Cd$_{2}$OS in #36 | hybrid DFT (HSE06) | calculated E$_{g}$ 1.04 eV
Zn10STe9 in P1, neutral Te vacancy (site 5 of 9), 40-atom cell, from the pure elements | MACE-MPA-0 (machine-learned potential) | formation energy 2.92 eV